Relaxed structures from a DFT study of a free-standing (-111) film of 6 cation layers cut from monoclinic (P21/c) Hf0.5Zr0.5O2; Hf and Zr in alternate planes, 2×1 cell, bare, doped with 1 Si for Hf per 88 Å² cell

They can include metastable forms, forms that only their symmetry keeps from distorting, and reference structures, such as a clean host or a free molecule. Many lattices were held, and may come from another functional. Learned potentials proposed many of the starting structures, and made any amorphous part.

A film (23 Hf, 96 O, 1 Si and 24 Zr atoms), relaxed in r2SCAN+rVV10:
144
Lattice="13.4523 0 0 3.2387 6.5365 0 0 0 32.2" pbc="T T F"
O 8.484 4.396 6.991
O 15.21 4.396 6.99
O 5.54 3.548 7.434
O 12.265 3.549 7.434
O 0.254 0.219 7.539
O 6.98 0.219 7.539
O 3.386 2.36 7.857
O 10.111 2.36 7.857
Zr 3.518 4.495 7.852
Zr 10.244 4.495 7.854
O 4.02 0.001 8.186
O 10.745 0.001 8.185
Hf 5.374 1.603 8.155
Hf 12.099 1.603 8.154
Zr 2.061 0.896 8.419
Zr 8.787 0.897 8.419
Hf 7.122 4.487 8.439
Hf 13.848 4.488 8.438
O 7.322 2.348 8.936
O 14.048 2.348 8.934
O 5.145 5.446 9.133
O 11.871 5.447 9.134
O 2.339 4.568 9.476
O 9.066 4.567 9.478
O 5.11 1.904 10.11
O 11.834 1.905 10.108
O 2.355 1.177 10.499
O 9.08 1.179 10.5
O 6.871 4.292 10.714
O 13.597 4.292 10.713
Zr 7.089 2.107 11.045
Zr 13.815 2.106 11.041
O 0.18 0.049 11.147
O 6.906 0.049 11.148
Hf 5.364 5.664 11.265
Hf 12.089 5.665 11.266
Zr 8.835 5.033 11.461
Zr 15.561 5.033 11.458
O 4.072 4.114 11.593
O 10.798 4.115 11.596
Hf 3.843 2.097 11.737
Hf 10.566 2.099 11.738
O 7.319 6.454 12.033
O 14.043 6.455 12.032
O 1.887 2.999 12.251
O 8.612 3.001 12.257
O 5.771 2.201 12.61
O 12.495 2.201 12.605
O 5.14 6.091 13.279
O 11.861 6.094 13.281
O 9.078 5.295 13.673
O 15.805 5.293 13.668
O 3.605 1.881 13.87
O 10.331 1.887 13.872
Zr 7.091 6.21 14.182
Zr 13.813 6.209 14.176
O 6.901 4.169 14.311
O 13.625 4.17 14.3
Hf 2.115 3.287 14.441
Hf 8.837 3.291 14.453
Zr 5.59 2.614 14.624
Zr 12.314 2.62 14.616
O 7.548 1.718 14.724
O 14.27 1.718 14.718
Hf 3.853 6.228 14.862
Hf 10.573 6.233 14.87
O 4.087 4.037 15.191
O 10.802 4.041 15.202
O 5.364 0.606 15.409
O 12.089 0.606 15.397
O 5.784 6.338 15.762
O 12.509 6.335 15.76
O 1.903 3.659 16.426
O 8.619 3.655 16.45
O 5.85 2.875 16.84
O 12.566 2.882 16.824
O 3.61 6.01 17.008
O 10.334 6.024 17.019
Zr 3.856 3.808 17.345
Zr 10.572 3.808 17.347
O 3.68 1.766 17.51
O 10.395 1.773 17.509
Hf 5.603 0.877 17.628
Hf 12.339 0.874 17.585
Zr 2.362 0.203 17.764
Zr 9.086 0.205 17.758
O 14.269 5.844 17.844
O 7.546 5.843 17.856
Hf 7.33 3.825 18.045
Hf 14.07 3.822 18.012
O 0.856 1.625 18.332
O 7.578 1.622 18.382
O 12.09 4.738 18.548
O 5.376 4.737 18.557
O 2.538 3.961 18.888
O 9.25 4.006 18.918
O 12.155 1.167 19.596
O 5.433 1.167 19.66
O 9.317 0.45 19.989
O 2.609 0.471 19.991
O 13.827 3.574 20.134
O 7.092 3.568 20.185
Zr 7.365 1.354 20.503
Zr 14.106 1.381 20.476
Hf 12.346 4.944 20.739
O 3.693 5.891 20.681
Hf 5.602 4.973 20.779
O 10.423 5.879 20.811
O 4.301 3.393 20.928
O 11.008 3.379 20.884
Zr 2.346 4.342 20.928
Zr 9.057 4.34 20.934
Hf 4.069 1.397 21.233
Hf 10.861 1.364 21.151
O 7.553 5.748 21.511
O 14.252 5.723 21.514
O 2.116 2.327 21.713
O 8.899 2.342 21.679
O 12.807 1.609 22.085
O 6.007 1.604 22.176
O 12.202 4.818 22.76
O 5.397 5.162 22.795
O 2.596 4.544 23.018
O 9.107 4.432 23.231
O 3.724 1.111 23.295
O 10.651 1.095 23.253
O 8.034 0.642 23.401
Si 6.579 1.358 23.695
Zr 9.179 2.452 23.794
Zr 14.082 5.449 23.783
Zr 7.255 5.678 23.773
Hf 2.396 2.594 23.913
Zr 12.63 1.804 24.076
O 1.097 1.004 24.316
O 7.162 2.741 24.335
O 13.975 3.427 24.256
Hf 10.991 5.241 24.254
Hf 4.121 5.378 24.407
O 5.922 0.121 24.543
O 10.911 3.187 24.743
O 15.642 6.401 24.792
O 3.587 3.577 25.132
O 6.006 5.51 25.21
O 12.636 5.699 25.179

A film (23 Hf, 96 O, 1 Si and 24 Zr atoms), relaxed in r2SCAN+rVV10:
144
Lattice="13.4523 0 0 3.2387 6.5365 0 0 0 32.2" pbc="T T F"
O 8.501 4.305 7.024
O 15.226 4.305 7.024
O 5.557 3.456 7.467
O 12.283 3.457 7.468
O 0.272 0.125 7.569
O 6.998 0.125 7.569
O 3.404 2.264 7.876
O 10.129 2.263 7.875
Zr 3.535 4.4 7.884
Zr 10.262 4.4 7.885
Hf 5.392 1.51 8.187
Hf 12.117 1.51 8.185
O 7.279 6.444 8.227
O 14.004 6.444 8.225
Zr 2.079 0.804 8.448
Zr 8.805 0.804 8.449
Hf 7.14 4.393 8.472
Hf 13.865 4.394 8.474
O 7.339 2.254 8.965
O 14.065 2.254 8.965
O 5.163 5.353 9.164
O 11.889 5.354 9.167
O 2.361 4.464 9.512
O 9.088 4.461 9.512
O 5.126 1.823 10.14
O 11.85 1.822 10.138
O 2.372 1.089 10.528
O 9.097 1.091 10.529
O 6.888 4.198 10.745
O 13.613 4.199 10.746
Zr 7.108 2.013 11.076
Zr 13.832 2.012 11.073
O 3.433 6.49 11.165
O 10.16 6.49 11.163
Hf 5.381 5.573 11.292
Hf 12.106 5.575 11.297
Zr 8.852 4.941 11.492
Zr 15.574 4.943 11.492
O 4.093 4.025 11.643
O 10.82 4.026 11.646
Hf 3.859 2.006 11.768
Hf 10.582 2.006 11.769
O 7.334 6.364 12.055
O 14.053 6.364 12.06
O 1.905 2.907 12.285
O 8.629 2.91 12.29
O 5.792 2.088 12.644
O 12.514 2.091 12.638
O 5.155 6.033 13.303
O 11.87 6.038 13.311
O 9.093 5.22 13.699
O 15.818 5.215 13.697
O 3.622 1.794 13.905
O 10.343 1.803 13.903
Zr 7.113 6.127 14.205
Zr 13.817 6.128 14.216
O 6.913 4.08 14.295
O 13.637 4.081 14.283
Hf 2.126 3.207 14.473
Hf 8.853 3.213 14.489
Zr 5.609 2.536 14.649
Zr 12.32 2.552 14.639
O 0.84 1.642 14.789
O 7.573 1.642 14.805
Hf 3.867 6.146 14.881
Hf 10.595 6.143 14.907
O 4.099 3.957 15.206
O 10.807 3.964 15.219
O 5.385 0.522 15.444
O 12.105 0.531 15.413
O 5.812 6.203 15.791
O 12.528 6.19 15.81
O 1.904 3.656 16.45
O 8.619 3.674 16.471
O 12.566 2.846 16.833
O 5.859 2.83 16.857
O 3.617 5.938 17.028
O 10.35 5.95 17.065
O 3.68 1.695 17.441
O 10.378 1.689 17.4
Zr 3.869 3.746 17.354
Zr 10.587 3.741 17.396
Hf 5.627 0.819 17.626
Hf 12.327 0.82 17.563
Zr 9.079 0.142 17.823
Zr 2.369 0.154 17.765
O 14.3 5.797 17.941
Hf 14.049 3.779 18.037
O 7.58 5.799 17.986
Hf 7.351 3.758 18.072
O 0.841 1.575 18.297
O 7.574 1.581 18.399
O 5.375 4.682 18.578
O 12.11 4.666 18.616
O 2.554 3.806 18.937
O 9.279 3.77 18.966
O 12.09 1.326 19.541
O 5.408 1.298 19.626
O 9.344 0.448 19.993
O 2.599 0.473 19.966
O 7.091 3.615 20.237
O 13.857 3.571 20.163
Zr 14.035 1.354 20.413
O 3.626 5.853 20.506
O 10.356 5.857 20.462
Zr 7.377 1.329 20.564
Hf 5.59 5.006 20.752
Zr 2.331 4.328 20.895
Hf 12.359 4.924 20.915
Zr 9.049 4.398 20.956
Hf 10.814 1.381 21.141
O 4.273 3.44 21.074
O 11.02 3.431 21.127
Hf 4.13 1.401 21.156
O 14.384 5.798 21.496
O 7.499 5.827 21.588
O 2.074 2.226 21.713
O 8.851 2.349 21.755
O 12.78 1.444 21.997
O 6.031 1.554 22.159
O 11.899 6.077 22.56
O 5.25 5.461 22.726
O 13.203 3.901 22.876
O 9.383 4.691 23.038
O 10.654 1.262 23.3
O 2.526 4.121 23.281
O 3.717 1.492 23.352
Si 2.361 2.468 23.362
Zr 14.1 5.669 23.689
Zr 12.582 2.235 23.835
Hf 9.184 2.706 23.786
Zr 7.274 5.694 23.822
O 7.281 3.65 24.009
Zr 5.885 2.06 24.155
Hf 10.912 5.707 24.213
O 1.161 2.004 24.301
Hf 4.19 5.292 24.39
O 7.89 1.285 24.537
O 15.915 6.478 24.49
O 10.927 3.45 24.638
O 5.685 0.053 24.726
O 4.62 3.427 24.913
O 12.752 5.565 25.067
O 5.884 5.938 25.176

A film (23 Hf, 96 O, 1 Si and 24 Zr atoms), relaxed in r2SCAN+rVV10:
144
Lattice="13.4523 0 0 3.2387 6.5365 0 0 0 32.3" pbc="T T F"
O 8.458 4.414 7.022
O 15.181 4.414 7.022
O 5.513 3.565 7.464
O 12.238 3.568 7.468
O 0.225 0.241 7.569
O 6.954 0.237 7.569
O 3.357 2.381 7.891
O 10.085 2.38 7.891
Zr 3.489 4.513 7.882
Zr 10.217 4.514 7.886
O 3.99 0.02 8.21
O 10.718 0.02 8.215
Hf 5.347 1.62 8.184
Hf 12.071 1.622 8.189
Zr 2.033 0.915 8.449
Zr 8.761 0.914 8.45
Hf 7.095 4.506 8.468
Hf 13.82 4.508 8.471
O 7.297 2.367 8.964
O 14.021 2.368 8.97
O 5.117 5.465 9.16
O 11.845 5.466 9.169
O 2.311 4.592 9.507
O 9.038 4.591 9.509
O 5.086 1.918 10.138
O 11.807 1.921 10.144
O 2.328 1.194 10.531
O 9.056 1.198 10.532
O 6.844 4.308 10.743
O 13.571 4.315 10.748
Zr 7.068 2.126 11.074
Zr 13.786 2.124 11.076
O 0.15 0.069 11.182
O 6.883 0.068 11.19
Hf 5.338 5.68 11.291
Hf 12.062 5.687 11.302
Zr 8.811 5.047 11.496
Zr 15.531 5.053 11.49
O 4.041 4.131 11.616
O 10.774 4.134 11.62
Hf 3.818 2.115 11.765
Hf 10.538 2.122 11.775
O 7.3 6.47 12.061
O 14.011 6.478 12.075
O 1.858 3.019 12.284
O 8.586 3.019 12.293
O 5.746 2.227 12.633
O 12.466 2.232 12.642
O 5.117 6.101 13.297
O 11.834 6.092 13.328
O 9.066 5.298 13.709
O 15.772 5.313 13.702
O 3.582 1.895 13.896
O 10.304 1.921 13.91
Zr 7.069 6.226 14.207
Zr 13.782 6.232 14.217
O 6.882 4.185 14.356
O 13.595 4.197 14.357
Hf 2.088 3.305 14.466
Hf 8.807 3.312 14.51
Zr 5.574 2.62 14.647
O 7.528 1.729 14.738
O 14.231 1.741 14.731
Zr 12.283 2.645 14.657
Hf 10.555 6.245 14.919
Hf 3.83 6.255 14.88
O 4.066 4.051 15.203
O 10.769 4.056 15.291
O 5.36 0.606 15.429
O 12.05 0.636 15.433
O 5.758 6.384 15.759
O 12.483 6.4 15.814
O 1.868 3.652 16.455
O 8.588 3.659 16.524
O 5.865 2.857 16.837
O 12.527 2.884 16.879
O 3.567 6.027 16.999
O 10.33 6.046 17.098
Zr 3.851 3.813 17.332
Zr 10.513 3.81 17.431
O 3.686 1.785 17.507
Hf 5.595 0.902 17.646
Hf 12.325 0.86 17.61
O 10.392 1.786 17.666
Zr 2.358 0.199 17.785
Zr 9.069 0.212 17.827
O 14.23 5.83 17.845
O 7.55 5.862 17.836
Hf 14.054 3.806 18.041
Hf 7.246 3.883 18.108
O 0.824 1.615 18.348
O 5.343 4.751 18.406
O 7.568 1.692 18.49
O 12.077 4.727 18.617
O 2.538 3.999 18.924
O 9.143 3.967 19.034
O 12.25 0.929 19.677
O 5.449 1.121 19.684
O 2.674 0.629 19.9
O 9.366 0.424 20.049
O 13.851 3.482 20.185
O 6.767 3.908 20.371
Zr 0.741 1.265 20.471
Zr 7.357 1.316 20.574
O 4.073 5.645 20.727
Hf 12.393 4.916 20.784
O 10.48 5.862 20.782
Zr 2.347 4.267 20.933
O 4.297 3.266 21.01
O 11.073 3.332 20.96
Zr 9.081 4.374 21.031
Si 5.337 4.519 21.058
Hf 4.107 1.192 21.227
Hf 10.911 1.318 21.18
O 14.338 5.637 21.521
O 8.855 2.317 21.748
O 7.855 5.824 21.733
O 2.155 2.263 21.771
O 12.857 1.5 22.095
O 6.099 1.671 22.169
O 5.569 4.951 22.643
O 12.187 5.155 22.799
O 2.655 4.471 23.064
O 9.417 4.44 23.178
O 10.654 1.03 23.263
O 3.911 1.061 23.379
Hf 2.482 2.498 23.809
Hf 9.224 2.471 23.824
Zr 7.45 5.421 23.856
Zr 14.089 5.404 23.861
O 1.184 0.914 24.095
Zr 5.92 1.808 24.134
Zr 12.642 1.752 24.075
O 7.914 0.923 24.178
O 14.051 3.337 24.236
Hf 4.246 5.377 24.245
O 7.372 3.345 24.321
Hf 10.978 5.386 24.374
O 11.002 3.138 24.735
O 4.233 3.236 24.725
O 15.748 6.344 24.806
O 9.025 6.374 24.86
O 5.968 5.541 25.158
O 12.739 5.533 25.278

A film (23 Hf, 96 O, 1 Si and 24 Zr atoms), relaxed in r2SCAN+rVV10:
144
Lattice="13.4523 0 0 3.2387 6.5365 0 0 0 32.2" pbc="T T F"
O 8.475 4.365 6.979
O 15.2 4.366 6.98
O 5.531 3.517 7.421
O 12.258 3.517 7.422
O 0.245 0.188 7.526
O 6.973 0.186 7.525
O 3.377 2.327 7.84
O 10.104 2.326 7.84
Zr 3.508 4.462 7.841
Zr 10.236 4.462 7.84
Hf 5.366 1.571 8.14
Hf 12.092 1.571 8.143
O 7.251 6.506 8.175
O 13.979 6.505 8.178
Zr 2.052 0.865 8.406
Zr 8.78 0.863 8.406
Hf 7.114 4.455 8.427
Hf 13.839 4.455 8.429
O 7.315 2.316 8.92
O 14.039 2.316 8.923
O 5.137 5.415 9.121
O 11.864 5.414 9.123
O 2.332 4.532 9.468
O 9.061 4.53 9.466
O 5.101 1.878 10.093
O 11.827 1.88 10.098
O 2.345 1.15 10.487
O 9.074 1.149 10.485
O 6.863 4.26 10.701
O 13.588 4.261 10.702
Zr 7.084 2.074 11.027
Zr 13.806 2.075 11.034
O 0.169 0.017 11.124
O 6.899 0.016 11.13
Hf 5.354 5.634 11.252
Hf 12.083 5.635 11.256
Zr 8.83 5 11.447
Zr 15.547 5.007 11.448
O 4.063 4.087 11.592
O 10.796 4.083 11.594
Hf 3.833 2.07 11.72
Hf 10.562 2.064 11.728
O 7.311 6.424 12.014
O 14.031 6.425 12.02
O 1.877 2.975 12.242
O 8.609 2.966 12.24
O 5.763 2.165 12.59
O 12.491 2.155 12.604
O 5.125 6.08 13.261
O 11.857 6.079 13.272
O 9.076 5.271 13.656
O 15.785 5.285 13.663
O 3.594 1.855 13.853
O 10.328 1.854 13.866
Zr 7.085 6.184 14.155
Zr 13.796 6.187 14.186
O 6.893 4.143 14.27
O 13.613 4.139 14.275
Hf 2.101 3.266 14.426
Hf 8.835 3.266 14.43
Zr 5.58 2.595 14.595
Zr 12.307 2.592 14.616
O 7.541 1.697 14.72
O 14.264 1.693 14.725
Hf 3.833 6.206 14.851
Hf 10.577 6.208 14.862
O 4.066 4.017 15.161
O 10.807 4.017 15.178
O 5.358 0.585 15.377
O 12.073 0.584 15.442
O 5.77 6.284 15.734
O 12.512 6.286 15.769
O 1.882 3.664 16.414
O 8.625 3.654 16.411
O 5.821 2.879 16.8
O 12.561 2.857 16.824
O 3.584 5.998 16.995
O 10.322 6.001 17.008
Zr 3.842 3.796 17.316
Zr 10.571 3.802 17.332
O 3.65 1.75 17.437
O 10.402 1.75 17.494
Hf 5.596 0.869 17.569
Hf 12.289 0.853 17.616
Zr 2.352 0.184 17.711
Zr 9.061 0.211 17.801
O 7.531 5.837 17.819
O 14.286 5.832 17.926
Hf 7.323 3.817 17.99
Hf 14.049 3.811 18.004
O 7.559 1.639 18.295
O 14.226 1.57 18.348
O 5.345 4.744 18.52
O 12.091 4.709 18.531
O 2.545 3.882 18.892
O 9.259 3.957 18.884
O 5.42 1.178 19.579
O 12.043 1.223 19.842
O 9.251 0.435 19.925
O 2.639 0.476 19.935
O 13.823 3.534 20.087
O 7.058 3.605 20.075
Zr 0.75 1.387 20.43
Zr 7.398 1.364 20.449
O 3.68 5.914 20.631
Hf 5.62 4.974 20.716
Hf 12.397 5.061 20.71
O 10.403 5.866 20.711
Zr 2.362 4.345 20.905
Zr 9.034 4.359 20.898
O 4.339 3.403 20.986
O 11.037 3.356 20.993
Hf 4.16 1.363 21.169
Si 11.455 1.812 21.276
O 14.275 5.506 21.546
O 7.543 5.715 21.498
O 2.185 2.289 21.716
O 8.633 2.467 21.693
O 6.054 1.572 22.084
O 12.947 1.856 22.062
O 10.71 1.292 22.701
O 12.107 5.247 22.72
O 5.393 5.327 22.727
O 2.636 4.53 23.089
O 9.342 4.561 23.095
O 3.891 1.106 23.286
Hf 9.163 2.55 23.621
Zr 14.044 5.444 23.699
Hf 2.478 2.558 23.784
Zr 7.332 5.485 23.827
O 7.898 1.014 24.105
Zr 5.868 1.853 24.054
Zr 12.598 1.925 24.088
O 7.28 3.413 24.138
O 1.14 1.042 24.248
O 14.042 3.442 24.212
Hf 4.2 5.491 24.288
Hf 10.921 5.505 24.286
O 10.947 3.127 24.631
O 4.221 3.257 24.688
O 15.583 6.533 24.662
O 8.971 6.457 24.807
O 5.947 5.568 25.221
O 12.688 5.618 25.16

A film (23 Hf, 96 O, 1 Si and 24 Zr atoms), relaxed in r2SCAN+rVV10:
144
Lattice="13.4523 0 0 3.2387 6.5365 0 0 0 32.2" pbc="T T F"
O 8.478 4.4 6.985
O 15.206 4.403 6.99
O 5.533 3.556 7.435
O 12.261 3.553 7.432
O 0.247 0.229 7.539
O 6.974 0.229 7.538
Zr 10.239 4.504 7.847
O 3.379 2.372 7.865
O 10.106 2.372 7.869
Zr 3.512 4.504 7.855
O 4.01 0.009 8.173
O 10.738 0.009 8.175
Hf 5.366 1.611 8.157
Hf 12.095 1.61 8.157
Zr 2.054 0.906 8.419
Zr 8.782 0.904 8.42
Hf 7.117 4.497 8.433
Hf 13.843 4.496 8.437
O 7.315 2.356 8.938
O 14.043 2.357 8.937
O 5.138 5.457 9.134
O 11.867 5.452 9.128
O 2.332 4.584 9.479
O 9.056 4.589 9.468
O 5.099 1.906 10.112
O 11.835 1.901 10.113
O 2.347 1.188 10.502
O 9.077 1.179 10.501
O 6.864 4.301 10.71
O 13.593 4.296 10.715
Zr 7.075 2.112 11.046
Zr 13.814 2.114 11.049
O 0.174 0.056 11.164
O 6.899 0.056 11.153
Hf 5.356 5.673 11.264
Hf 12.085 5.667 11.259
Zr 8.826 5.038 11.451
Zr 15.56 5.03 11.468
O 4.065 4.119 11.583
O 10.786 4.117 11.574
Hf 3.829 2.108 11.747
Hf 10.564 2.103 11.736
O 7.307 6.463 12.033
O 14.048 6.456 12.037
O 8.605 3.006 12.247
O 1.878 3.003 12.277
O 5.755 2.216 12.612
O 12.494 2.228 12.613
O 5.128 6.081 13.284
O 11.863 6.07 13.27
O 9.066 5.295 13.662
O 15.81 5.273 13.685
O 3.596 1.898 13.881
O 10.323 1.882 13.864
Zr 7.083 6.211 14.172
Zr 13.813 6.209 14.172
O 6.889 4.174 14.31
Hf 8.829 3.286 14.431
O 13.641 4.172 14.369
Hf 2.111 3.288 14.509
Zr 5.57 2.628 14.633
Zr 12.316 2.618 14.627
O 7.526 1.721 14.701
O 14.276 1.714 14.749
Hf 10.563 6.236 14.85
Hf 3.849 6.216 14.875
O 10.802 4.038 15.177
O 4.065 4.029 15.266
O 5.347 0.613 15.399
O 12.095 0.605 15.38
O 12.489 6.368 15.727
O 5.783 6.341 15.753
O 8.618 3.641 16.42
O 1.926 3.626 16.546
O 5.823 2.873 16.843
O 12.563 2.882 16.838
O 3.599 5.981 17.023
O 10.322 6.013 16.985
Zr 10.576 3.8 17.319
Zr 3.814 3.796 17.449
O 10.399 1.766 17.483
Hf 5.603 0.867 17.592
Hf 12.334 0.86 17.575
O 3.661 1.776 17.556
Zr 2.352 0.186 17.747
Zr 9.089 0.205 17.723
O 7.55 5.827 17.836
O 14.25 5.828 17.769
Hf 7.343 3.806 18.009
Hf 14.039 3.828 18.099
O 0.878 1.606 18.294
O 7.577 1.607 18.343
O 5.367 4.72 18.547
O 12.073 4.764 18.509
O 9.263 3.94 18.884
O 2.427 4.1 19.241
O 12.154 1.081 19.563
O 5.406 1.225 19.599
O 2.619 0.417 19.93
O 9.353 0.417 19.973
O 13.554 3.361 20.051
O 7.106 3.553 20.143
Zr 14.123 1.411 20.433
Zr 7.36 1.333 20.462
O 10.405 5.86 20.637
Hf 12.37 4.89 20.666
Zr 5.648 4.96 20.734
O 3.68 5.885 20.718
O 11.003 3.34 20.935
O 4.118 3.476 20.949
Zr 9.075 4.326 20.911
Si 2.644 4.605 20.95
Hf 10.883 1.319 21.097
Hf 4.085 1.37 21.165
O 14.497 5.457 21.241
O 7.592 5.736 21.484
O 2.136 2.091 21.731
O 8.857 2.266 21.685
O 12.796 1.551 22.06
O 6.036 1.679 22.062
O 12.18 5.25 22.64
O 5.454 5.213 22.735
O 2.639 4.459 22.751
O 9.34 4.484 23.055
O 10.615 0.993 23.171
O 3.921 1.067 23.295
Hf 2.417 2.497 23.681
Hf 9.184 2.484 23.709
Zr 14.078 5.385 23.67
Zr 7.343 5.442 23.833
Zr 12.606 1.748 24.016
O 7.868 0.947 24.09
Zr 5.875 1.798 24.051
O 14.01 3.36 24.06
O 1.141 0.97 24.229
O 7.306 3.357 24.184
Hf 10.96 5.409 24.235
Hf 4.211 5.384 24.27
O 10.969 3.154 24.594
O 4.138 3.269 24.627
O 15.702 6.277 24.666
O 8.99 6.385 24.782
O 12.715 5.512 25.115
O 5.947 5.528 25.215

A film (23 Hf, 96 O, 1 Si and 24 Zr atoms), relaxed in r2SCAN+rVV10:
144
Lattice="13.4523 0 0 3.2387 6.5365 0 0 0 32.3" pbc="T T F"
O 15.163 4.454 7
O 8.423 4.459 7.055
O 5.498 3.616 7.491
O 12.196 3.635 7.472
O 0.202 0.299 7.569
O 6.911 0.346 7.597
Zr 3.462 4.593 7.881
Zr 10.179 4.599 7.915
O 3.333 2.472 7.983
O 10.045 2.492 8.01
O 10.645 0.102 8.11
O 3.952 0.092 8.158
Hf 5.304 1.699 8.245
Hf 12.035 1.691 8.184
Hf 13.799 4.592 8.443
Zr 2.015 0.965 8.453
Zr 8.715 0.996 8.477
Hf 7.06 4.586 8.503
O 13.999 2.433 8.952
O 7.255 2.447 9.061
O 5.116 5.517 9.173
O 11.793 5.552 9.172
O 8.982 4.781 9.534
O 15.714 4.766 9.469
O 11.78 1.907 10.142
O 5.047 1.935 10.223
O 2.341 1.209 10.523
O 9.011 1.228 10.567
O 13.523 4.374 10.694
O 6.833 4.385 10.831
Zr 13.778 2.174 11.041
Zr 6.993 2.17 11.147
O 0.169 0.136 11.23
Hf 12.051 5.705 11.299
Hf 5.318 5.753 11.33
O 6.877 0.135 11.385
O 10.716 4.148 11.543
O 4.03 4.187 11.536
Zr 8.79 5.094 11.545
Zr 15.523 5.084 11.496
Hf 10.527 2.134 11.769
Hf 3.711 2.222 11.834
O 1.821 3.082 12.109
O 13.99 6.496 12.065
O 4.047 0.045 12.2
O 8.57 3.038 12.332
O 12.461 2.337 12.641
O 5.61 2.315 12.742
O 11.949 5.83 13.378
O 5.15 6.014 13.375
O 15.841 5.468 13.618
O 9.101 5.268 13.761
O 10.331 1.824 13.908
O 3.232 2.278 14.099
Zr 13.901 6.128 14.195
Zr 7.069 6.169 14.281
O 13.983 3.966 14.429
Hf 8.873 3.253 14.506
O 6.96 4.17 14.475
Zr 12.303 2.559 14.646
O 7.561 1.672 14.696
Zr 5.577 2.662 14.726
O 14.246 1.617 14.793
Si 1.816 2.893 14.809
Hf 3.82 6.085 14.929
Hf 10.623 6.204 14.894
O 10.856 3.969 15.246
O 5.33 0.649 15.427
O 4.366 4.159 15.426
O 12.087 0.597 15.475
O 12.567 6.268 15.793
O 5.804 6.464 15.829
O 2.035 3.39 16.377
O 8.692 3.544 16.512
O 5.931 2.79 16.943
O 12.631 2.833 16.871
O 10.373 5.955 17.015
O 3.626 5.955 17.109
Zr 3.963 3.74 17.418
Zr 10.632 3.738 17.398
Hf 12.389 0.819 17.648
O 10.455 1.705 17.581
Hf 5.662 0.807 17.662
O 3.758 1.714 17.664
Zr 9.147 0.134 17.785
Zr 2.416 0.159 17.816
O 14.335 5.75 17.828
O 7.6 5.763 17.855
Hf 14.125 3.749 18.068
Hf 7.414 3.752 18.104
O 7.647 1.533 18.416
O 0.905 1.575 18.404
O 5.449 4.684 18.621
O 12.16 4.676 18.602
O 2.57 3.923 18.922
O 9.335 3.909 18.975
O 5.491 1.083 19.683
O 12.197 1.105 19.667
O 9.399 0.392 20.036
O 2.66 0.401 20.055
O 7.165 3.496 20.23
O 13.881 3.506 20.188
Zr 0.685 1.301 20.534
Zr 7.425 1.292 20.537
O 3.737 5.814 20.71
O 10.471 5.81 20.732
Hf 5.674 4.908 20.809
Hf 12.398 4.907 20.804
O 4.36 3.322 21.008
O 11.097 3.321 21.04
Zr 2.404 4.28 20.98
Zr 9.136 4.277 21.013
Hf 4.18 1.289 21.241
Hf 10.902 1.286 21.242
O 14.334 5.645 21.561
O 7.61 5.651 21.568
O 2.191 2.235 21.78
O 8.929 2.219 21.793
O 6.122 1.53 22.167
O 12.849 1.523 22.161
O 5.429 5.222 22.804
O 12.16 5.23 22.805
O 2.64 4.468 23.132
O 9.368 4.462 23.15
O 3.925 1.044 23.341
O 10.659 1.038 23.347
Hf 2.473 2.486 23.833
Hf 9.204 2.479 23.846
Zr 7.347 5.416 23.897
Zr 14.077 5.414 23.891
Zr 5.898 1.771 24.145
Zr 12.626 1.767 24.145
O 7.301 3.347 24.213
O 14.025 3.346 24.209
O 1.175 0.952 24.286
O 7.903 0.953 24.303
Hf 4.218 5.389 24.382
Hf 10.952 5.391 24.386
O 4.226 3.187 24.755
O 10.96 3.181 24.76
O 8.986 6.358 24.865
O 15.716 6.353 24.868
O 5.977 5.504 25.299
O 12.71 5.501 25.3
